Calculated properties

Within PBE, a sheet of In2TeSe (remark: doubtful) is found to have an E_vac − E_VBM of 5.44 eV.
Within PBEsol+D3(BJ), a two-dimensional crystal of Na₂H₆SnS₆ is found to have an E_vac − E_VBM of 5.65 eV.
A two-dimensional crystal of PtZrTiS₆ (+0.75% in-plane biaxial strain) was studied in RPBE, where its E_vac − E_VBM equals 6.14 eV.
A two-dimensional crystal of Ge₂PBr was studied in PBEsol, where its E_vac − E_VBM equals 5.38 eV.